| Formula | Symmetry | Functional | Hole mobility μ<sub>h</sub> (full matrix elements) [cm² V⁻¹ s⁻¹] |
|---|---|---|---|
| geikielite (MgTiO3) | R-3 | full matrix elements in PBEsol, on HSE06's bands | 3 |